Computed values

1. MgLaCoAl2 (space group P4/mmm), Pt substituting for Co, 1 in 8: DFT-PBEsol density of electronic states g(E) within roughly 0.4 eV on either side of the Fermi level 0.442 states/eV per atom